[r2SCAN+rVV10] Cd₄CoPo₅ (space group I-4): volume = 35.7 Å³/atom
[r2SCAN+rVV10] Cs2NaInI4 (space group P2/m): nearest neighbours (Na–I) = 3.31 Å, nearest neighbours (In–I) = 3.46 Å, nearest neighbours (Cs–I) = 3.73 Å